Simulation summary

At the GGA-PBEsol level, cubic CeS2 (space group Fm-3m) shows a median optical transition energy of 2.110 eV.